MEAM (force field) predicts that trigonal Mn3Fe7 (space group P3m1) has an elastic stiffness c44 of 34.40 GPa, a polycrystalline Poisson's ratio ν (Hill average) of 0.381, a longitudinal sound velocity vl (polycrystalline) of 5.305 km s⁻¹, a speed of sound (shear waves, polycrystal) of 2.329 km s⁻¹ and a θD from elastic constants of 342.5 K.